Relaxed structures from a DFT study of SiH2(NHtBu)2 adsorbed on bare bixbyite Y2O3(111)

They can include metastable forms and reference structures, such as a clean host or a free molecule. Learned potentials proposed many of the starting structures, and made any amorphous part.

A slab (C8H22N2O72SiY48), relaxed in r2SCAN+rVV10 with the first 40 atoms held:
153
Lattice="14.9658 0 0 -7.4829 12.9608 0 0 0 32" pbc="T T F"
O -0.028 6.558 5
O -1.793 9.699 5
O 1.81 9.658 5.001
O 3.585 6.307 5.317
O -3.818 6.697 5.316
O 0.222 12.912 5.317
O 9.199 3.11 5.449
O 7.665 6.412 5.45
O 10.955 0.029 5.457
O 5.573 3.434 5.451
O 2.027 3.454 5.459
O 9.457 9.473 5.458
Y 7.277 2.026 5.811
Y 9.565 5.29 5.811
Y 5.596 5.64 5.811
Y -0.003 8.639 5.75
Y -1.866 5.791 5.893
Y 3.393 8.45 5.894
Y -1.538 11.675 5.894
Y 11.103 2.109 6.04
Y 3.754 2.286 6.041
Y 1.62 5.535 6.039
Y 7.582 8.562 6.041
Y -3.504 8.785 6.039
Y 1.873 11.597 6.039
Y 0.318 2.337 6.259
Y -5.621 11.512 6.259
Y 5.294 12.068 6.259
O 1.976 0.774 6.368
O 13.301 1.325 6.368
O 7.161 10.857 6.368
O 5.379 0.816 6.641
O 11.563 4.25 6.64
O 5.496 7.889 6.642
O -0.355 4.382 6.806
O 3.86 10.463 6.805
O -3.515 11.072 6.805
O -1.696 7.598 7.076
O 1.743 7.694 7.076
O -0.058 10.624 7.076
O 7.554 2.283 7.973
O 5.683 5.271 7.977
O 9.215 5.4 7.978
O 11.003 1.9 8.214
O 3.622 2.486 8.214
O 7.82 8.573 8.215
O 0.288 2.111 8.442
O 2.012 5.137 8.366
O -4.048 8.652 8.355
O -5.812 11.65 8.443
O 2.034 12.14 8.352
O 5.504 12.15 8.44
Y 2.131 0.881 8.842
Y 5.575 1.337 8.806
Y 13.135 1.405 8.848
Y 11.022 4.159 8.809
Y 5.849 7.441 8.815
Y 7.166 10.664 8.821
Y 0.011 4.328 9.025
Y 7.487 4.314 9.009
Y -3.75 10.795 9.012
Y 3.72 10.785 9.013
Y 9.11 1.181 9.215
Y 3.95 4.486 9.219
Y 1.851 7.26 9.229
Y 9.39 7.296 9.221
Y -2.131 7.759 9.199
Y 0.294 10.938 9.193
O -0.287 6.529 9.607
O 1.955 9.482 9.604
O -1.703 9.948 9.59
O -2.004 3.505 9.689
O 5.445 9.45 9.691
O -3.447 12.941 9.678
O 7.138 0.08 9.82
O 11.341 6.153 9.82
O 3.979 6.739 9.848
O 5.761 3.23 10.047
O 7.423 6.35 10.046
O 9.286 3.363 10.053
O 13.204 0.923 10.978
O 1.68 1.041 10.974
O 7.513 10.963 10.967
O 0.373 4.263 11.247
O -3.992 10.52 11.227
O 3.665 11.084 11.223
O 9.474 0.731 11.37
O 3.405 4.356 11.391
O 9.585 7.817 11.402
O 1.692 7.375 11.6
O 0.272 10.764 11.604
O -1.972 7.864 11.668
Y -0.287 6.323 11.784
Y -1.885 10.084 11.77
Y 2.102 9.641 11.852
Y 7.378 0.074 11.996
Y -1.623 3.102 11.998
Y 11.227 6.349 11.992
Y 5.636 10.02 11.952
Y -3.991 12.805 11.988
Y 3.81 6.404 12.074
Y 9.011 9.913 12.142
Y 11.536 0.159 12.167
Y 1.866 2.847 12.18
Y 9.379 2.991 12.218
Y 5.418 3.316 12.205
Y 7.698 6.591 12.205
Y 14.959 0.004 12.288
O 5.785 5.496 12.539
O 7.314 2.218 12.59
O -2.007 5.19 12.574
O 9.405 5.195 12.582
O -1.985 12.123 12.572
O 3.829 1.918 12.702
O 11.382 2.318 12.718
O 7.222 8.668 12.696
O 3.994 8.594 12.913
O -5.707 11.886 13.034
O 0.017 2.072 13.052
O 5.673 11.901 13.051
H 9.486 0.005 13.897
H 1.63 8.562 14.098
N 2.939 10.477 14.228
H 3.883 10.871 14.155
H 3.493 3.991 14.35
H 1.952 6.531 14.298
H 0.313 11.062 14.281
N 2.959 6.651 14.403
Si 3.152 8.584 14.369
H 10.972 0.077 14.894
H 5.382 5.586 14.892
C 2.426 12.763 14.893
H 1.862 4.28 15.017
C 2.938 4.351 15.224
C 0.752 10.968 15.281
C 2.247 11.287 15.256
H 9.407 0.47 15.597
C 3.332 5.794 15.558
H 3.921 8.611 15.642
H 0.566 9.949 15.624
C 4.838 5.864 15.798
H 3.156 3.665 16.045
H 0.227 11.651 15.951
H 5.143 6.872 16.081
H 5.119 5.184 16.605
H 1.495 6.175 16.658
C 2.831 11.075 16.66
H 3.909 11.252 16.656
C 2.576 6.222 16.822
H 2.661 10.055 17.006
H 2.837 7.244 17.1
H 2.372 11.757 17.38
H 2.816 5.569 17.664

A slab (C8H22N2O72SiY48), relaxed in r2SCAN+rVV10 with the first 40 atoms held:
153
Lattice="14.9658 0 0 -7.4829 12.9608 0 0 0 32" pbc="T T F"
O -0.028 6.558 5
O -1.793 9.699 5
O 1.81 9.658 5.001
O 3.585 6.307 5.317
O -3.818 6.697 5.316
O 0.222 12.912 5.317
O 9.199 3.11 5.449
O 7.665 6.412 5.45
O 10.955 0.029 5.457
O 5.573 3.434 5.451
O 2.027 3.454 5.459
O 9.457 9.473 5.458
Y 7.277 2.026 5.811
Y 9.565 5.29 5.811
Y 5.596 5.64 5.811
Y -0.003 8.639 5.75
Y -1.866 5.791 5.893
Y 3.393 8.45 5.894
Y -1.538 11.675 5.894
Y 11.103 2.109 6.04
Y 3.754 2.286 6.041
Y 1.62 5.535 6.039
Y 7.582 8.562 6.041
Y -3.504 8.785 6.039
Y 1.873 11.597 6.039
Y 0.318 2.337 6.259
Y -5.621 11.512 6.259
Y 5.294 12.068 6.259
O 1.976 0.774 6.368
O 13.301 1.325 6.368
O 7.161 10.857 6.368
O 5.379 0.816 6.641
O 11.563 4.25 6.64
O 5.496 7.889 6.642
O -0.355 4.382 6.806
O 3.86 10.463 6.805
O -3.515 11.072 6.805
O -1.696 7.598 7.076
O 1.743 7.694 7.076
O -0.058 10.624 7.076
O 7.552 2.277 7.979
O 5.681 5.271 7.976
O 9.207 5.398 7.98
O 10.996 1.901 8.216
O 3.626 2.48 8.214
O 7.818 8.572 8.215
O 0.287 2.115 8.44
O 2.011 5.123 8.356
O -4.053 8.648 8.361
O -5.805 11.652 8.44
O 2.032 12.136 8.357
O 5.507 12.16 8.441
Y 2.134 0.878 8.841
Y 5.575 1.333 8.809
Y 13.133 1.414 8.822
Y 11.008 4.17 8.819
Y 5.848 7.455 8.809
Y 7.174 10.666 8.841
Y 0.001 4.332 9.018
Y 7.476 4.314 9.015
Y -3.749 10.791 9.021
Y 3.738 10.801 9.015
Y 9.107 1.179 9.226
Y 3.95 4.473 9.223
Y 1.837 7.23 9.193
Y 9.382 7.291 9.221
Y -2.141 7.742 9.211
Y 0.303 10.926 9.2
O -0.273 6.531 9.57
O 1.977 9.45 9.592
O -1.692 9.953 9.595
O -2.013 3.512 9.693
O 5.443 9.465 9.677
O -3.444 12.94 9.683
O 7.141 0.062 9.823
O 3.974 6.73 9.829
O 11.326 6.145 9.856
O 5.752 3.232 10.057
O 9.276 3.359 10.056
O 7.398 6.35 10.054
O 13.219 0.945 10.956
O 1.69 1.052 10.968
O 7.541 10.964 10.969
O -3.981 10.511 11.239
O 3.617 11.138 11.23
O 0.301 4.267 11.254
O 9.46 0.745 11.402
O 3.382 4.376 11.382
O 9.555 7.826 11.392
O 1.674 7.324 11.616
O -1.968 7.832 11.584
O 0.31 10.733 11.664
Y -0.27 6.349 11.79
Y 2.183 9.534 11.774
Y -1.869 10.066 11.771
Y 7.373 0.067 11.995
Y -1.612 3.048 11.966
Y 3.837 6.517 12.004
Y 5.601 9.994 11.992
Y -3.987 12.814 11.997
Y 11.562 0.183 12.139
Y 11.125 6.457 12.066
Y 1.855 2.867 12.165
Y 9.358 3 12.22
Y 5.386 3.338 12.224
Y 7.644 6.604 12.219
Y 9.022 9.916 12.178
Y 7.487 12.944 12.276
O 7.288 2.221 12.584
O 9.36 5.21 12.57
O 5.74 5.514 12.596
O 4 8.601 12.573
O -1.984 12.11 12.574
O 3.801 1.94 12.731
O 11.383 2.344 12.687
O 7.239 8.677 12.719
O -2.002 5.162 12.806
O 0.001 2.058 13.03
O -5.694 11.905 13.045
O 5.664 11.939 13.031
H 1.372 5.375 13.835
H -0.699 6.734 13.942
H -2.423 7.952 14.17
H 9.502 8.367 14.244
Si -1.89 5.692 14.431
N -3.009 7.154 14.407
H -4.128 9.544 14.539
H 1.269 3.744 14.575
C 1.551 4.79 14.747
H 2.617 4.849 14.993
H 12.014 4.763 14.973
C -4.752 8.758 14.985
H 9.644 6.013 15.1
H 0.786 7.405 15.279
C -3.897 7.599 15.513
N -0.751 5.117 15.615
H 9.623 9.224 15.776
C 0.673 5.323 15.9
C 10.134 6.477 15.961
H -1.118 4.327 16.13
C 0.998 6.797 16.158
H 2.053 6.917 16.419
H -2.419 8.923 16.401
H 10.676 5.695 16.489
H 9.372 6.886 16.628
C -3.057 8.085 16.697
H 0.817 3.454 16.995
H 0.392 7.17 16.985
H -2.415 7.277 17.052
C 1.016 4.517 17.154
H 2.068 4.632 17.419
H -3.691 8.419 17.521
H 0.41 4.862 17.995

A slab (C8H22N2O72SiY48), relaxed in r2SCAN+rVV10 with the first 40 atoms held:
153
Lattice="14.9658 0 0 -7.4829 12.9608 0 0 0 32" pbc="T T F"
O -0.028 6.558 5
O -1.793 9.699 5
O 1.81 9.658 5.001
O 3.585 6.307 5.317
O -3.818 6.697 5.316
O 0.222 12.912 5.317
O 9.199 3.11 5.449
O 7.665 6.412 5.45
O 10.955 0.029 5.457
O 5.573 3.434 5.451
O 2.027 3.454 5.459
O 9.457 9.473 5.458
Y 7.277 2.026 5.811
Y 9.565 5.29 5.811
Y 5.596 5.64 5.811
Y -0.003 8.639 5.75
Y -1.866 5.791 5.893
Y 3.393 8.45 5.894
Y -1.538 11.675 5.894
Y 11.103 2.109 6.04
Y 3.754 2.286 6.041
Y 1.62 5.535 6.039
Y 7.582 8.562 6.041
Y -3.504 8.785 6.039
Y 1.873 11.597 6.039
Y 0.318 2.337 6.259
Y -5.621 11.512 6.259
Y 5.294 12.068 6.259
O 1.976 0.774 6.368
O 13.301 1.325 6.368
O 7.161 10.857 6.368
O 5.379 0.816 6.641
O 11.563 4.25 6.64
O 5.496 7.889 6.642
O -0.355 4.382 6.806
O 3.86 10.463 6.805
O -3.515 11.072 6.805
O -1.696 7.598 7.076
O 1.743 7.694 7.076
O -0.058 10.624 7.076
O 7.552 2.277 7.978
O 5.683 5.273 7.976
O 9.204 5.399 7.979
O 10.998 1.898 8.216
O 3.626 2.48 8.213
O 7.816 8.571 8.216
O 0.288 2.116 8.441
O 2.01 5.125 8.356
O -4.059 8.649 8.361
O -5.806 11.651 8.44
O 2.032 12.134 8.357
O 5.506 12.161 8.441
Y 2.133 0.876 8.84
Y 5.575 1.333 8.809
Y 13.134 1.415 8.824
Y 11.007 4.168 8.819
Y 5.848 7.455 8.811
Y 7.173 10.667 8.837
Y 0.001 4.333 9.02
Y 7.476 4.314 9.015
Y -3.743 10.791 9.021
Y 3.736 10.801 9.015
Y 9.107 1.176 9.223
Y 3.951 4.474 9.219
Y 1.838 7.231 9.193
Y 9.382 7.289 9.225
Y -2.149 7.745 9.21
Y 0.297 10.921 9.201
O -0.274 6.533 9.575
O 1.977 9.45 9.595
O -1.693 9.95 9.596
O -2.012 3.513 9.695
O 5.443 9.465 9.679
O -3.445 12.943 9.681
O 7.142 0.059 9.82
O 11.316 6.141 9.849
O 3.972 6.732 9.831
O 5.754 3.231 10.056
O 9.274 3.357 10.052
O 7.399 6.351 10.061
O 13.224 0.946 10.959
O 1.687 1.047 10.967
O 7.537 10.968 10.967
O -3.986 10.517 11.233
O 3.619 11.137 11.231
O 0.305 4.277 11.257
O 9.462 0.743 11.397
O 3.388 4.372 11.372
O 9.56 7.827 11.405
O 1.667 7.328 11.623
O -1.99 7.823 11.554
O 0.308 10.728 11.675
Y -0.284 6.366 11.78
Y 2.184 9.536 11.775
Y -1.874 10.062 11.792
Y 7.374 0.065 11.991
Y -1.608 3.051 11.972
Y 3.834 6.511 12.008
Y 5.598 9.994 11.994
Y -3.988 12.813 11.993
Y 11.563 0.185 12.137
Y 11.133 6.453 12.065
Y 1.856 2.866 12.159
Y 9.356 2.998 12.214
Y 5.385 3.337 12.222
Y 7.649 6.603 12.227
Y 9.012 9.923 12.163
Y 7.486 12.947 12.282
O 7.287 2.218 12.584
O 9.361 5.203 12.575
O 5.74 5.514 12.602
O 4 8.597 12.578
O -1.986 12.12 12.562
O 3.798 1.941 12.733
O 11.383 2.346 12.682
O 7.243 8.68 12.726
O -1.991 5.171 12.783
O 0.008 2.062 13.033
O 5.663 11.939 13.032
O -5.695 11.899 13.05
H 1.673 5.21 13.582
H -3.39 9.33 13.623
H -0.955 6.941 13.92
H -1.76 8.933 14.284
Si -1.797 5.671 14.41
H 1.089 7.497 14.406
H 9.533 8.311 14.536
C -2.796 9.18 14.537
C 1.941 4.936 14.613
N -3.296 6.76 14.571
H 1.842 3.851 14.735
H 2.991 5.204 14.789
H -2.555 4.499 15.024
H 10.976 6.127 14.968
H -2.824 10.115 15.098
C -3.424 8.03 15.324
N -0.395 5.222 15.367
C 1.197 7.165 15.44
C 10.053 8.33 15.502
C 0.988 5.656 15.591
H -0.554 4.336 15.833
H 2.206 7.425 15.771
H 0.481 7.718 16.05
H -5.076 9.308 15.959
H 9.575 7.574 16.131
H -1.692 7.728 16.593
C -2.759 7.928 16.7
C 1.38 5.26 17.018
H 1.254 4.184 17.166
H 2.421 5.513 17.229
H -3.195 7.103 17.267
H -2.888 8.849 17.274
H 0.741 5.779 17.735

A slab (C8H22N2O72SiY48), relaxed in r2SCAN+rVV10 with the first 40 atoms held:
153
Lattice="14.9658 0 0 -7.4829 12.9608 0 0 0 32" pbc="T T F"
O -0.028 6.558 5
O -1.793 9.699 5
O 1.81 9.658 5.001
O 3.585 6.307 5.317
O -3.818 6.697 5.316
O 0.222 12.912 5.317
O 9.199 3.11 5.449
O 7.665 6.412 5.45
O 10.955 0.029 5.457
O 5.573 3.434 5.451
O 2.027 3.454 5.459
O 9.457 9.473 5.458
Y 7.277 2.026 5.811
Y 9.565 5.29 5.811
Y 5.596 5.64 5.811
Y -0.003 8.639 5.75
Y -1.866 5.791 5.893
Y 3.393 8.45 5.894
Y -1.538 11.675 5.894
Y 11.103 2.109 6.04
Y 3.754 2.286 6.041
Y 1.62 5.535 6.039
Y 7.582 8.562 6.041
Y -3.504 8.785 6.039
Y 1.873 11.597 6.039
Y 0.318 2.337 6.259
Y -5.621 11.512 6.259
Y 5.294 12.068 6.259
O 1.976 0.774 6.368
O 13.301 1.325 6.368
O 7.161 10.857 6.368
O 5.379 0.816 6.641
O 11.563 4.25 6.64
O 5.496 7.889 6.642
O -0.355 4.382 6.806
O 3.86 10.463 6.805
O -3.515 11.072 6.805
O -1.696 7.598 7.076
O 1.743 7.694 7.076
O -0.058 10.624 7.076
O 7.558 2.263 7.983
O 5.694 5.262 7.972
O 9.202 5.396 7.977
O 10.992 1.891 8.214
O 3.633 2.477 8.207
O 7.824 8.574 8.211
O 0.283 2.12 8.438
O 2.005 5.127 8.36
O -4.043 8.659 8.359
O -5.809 11.65 8.432
O 2.03 12.121 8.355
O 5.49 12.15 8.446
Y 2.126 0.883 8.813
Y 5.587 1.314 8.819
Y 13.13 1.41 8.844
Y 11.008 4.155 8.806
Y 5.864 7.447 8.801
Y 7.166 10.667 8.831
Y -0.008 4.336 9.028
Y 7.484 4.308 9.02
Y -3.75 10.801 9.007
Y 3.719 10.781 9.041
Y 9.108 1.167 9.237
Y 3.953 4.464 9.2
Y 1.838 7.232 9.217
Y 9.386 7.298 9.226
Y -2.136 7.761 9.212
Y 0.29 10.921 9.161
O -0.282 6.545 9.612
O -1.673 9.964 9.64
O -3.466 12.946 9.649
O -2.016 3.511 9.682
O 1.905 9.463 9.679
O 5.442 9.455 9.669
O 7.161 0.024 9.849
O 11.326 6.145 9.806
O 3.989 6.723 9.792
O 5.761 3.211 10.054
O 9.281 3.359 10.062
O 7.412 6.349 10.059
O 1.667 1.064 10.94
O 13.201 0.942 10.969
O 7.538 10.96 10.96
O 0.341 4.288 11.244
O -4.044 10.531 11.208
O 3.627 11.098 11.259
O 9.459 0.752 11.401
O 3.414 4.359 11.364
O 9.58 7.819 11.395
O 1.751 7.236 11.613
O -2.026 7.844 11.594
Y -0.305 6.356 11.807
Y -2.029 10.063 11.828
Y 2.269 9.432 11.91
Y -4.039 12.854 11.946
Y -1.631 3.119 11.998
Y 11.212 6.345 11.981
Y 3.898 6.476 11.959
Y 5.631 9.995 11.977
Y 7.373 0.145 12.083
Y 1.841 2.868 12.135
O 0.312 10.717 12.112
Y 11.541 0.172 12.162
Y 9.377 3.009 12.232
Y 5.385 3.331 12.219
Y 7.694 6.6 12.228
Y 9.003 9.916 12.173
Y 14.951 0.008 12.276
O -2.031 12.207 12.406
O 7.301 2.261 12.626
O -2.014 5.207 12.59
O 9.396 5.204 12.598
O 5.789 5.484 12.588
O 4.095 8.537 12.577
O 3.778 1.95 12.736
O 11.378 2.335 12.723
O 7.261 8.673 12.743
O 0.013 2.086 13.035
O -5.706 11.91 13.044
O 5.691 11.922 13.031
H 0.386 8.84 13.467
H -3.588 8.664 13.753
Si 0.258 10.405 13.802
H 0.23 11.946 14.119
H -1.508 7.41 14.286
N -1.431 10.189 14.325
H 2.254 12.838 14.338
H -1.842 11.117 14.432
H 3.939 12.131 14.391
N 1.838 10.212 14.563
H -4.067 10.099 14.7
C -3.578 9.12 14.756
H 2.015 9.241 14.798
C 3.027 12.365 14.954
C -2.124 9.259 15.244
C -1.471 7.883 15.27
H 4.374 9.996 15.279
H -4.165 8.479 15.418
H -0.43 7.946 15.591
C 2.514 11.066 15.579
H 10.795 0.122 15.725
H -2.008 7.237 15.966
C 3.715 10.281 16.102
H 0.688 11.935 16.388
H 3.388 9.374 16.619
C -2.137 9.847 16.657
H -2.607 10.834 16.658
C 1.557 11.373 16.735
H 4.289 10.884 16.809
H -1.118 9.955 17.029
H 1.208 10.44 17.186
H -2.693 9.205 17.344
H 2.059 11.957 17.509
